1. FeIr4 (I4/m), (101) surface, ending in half a plane of Fe over Ir: r²SCAN surface energy γ 2.88 J/m^2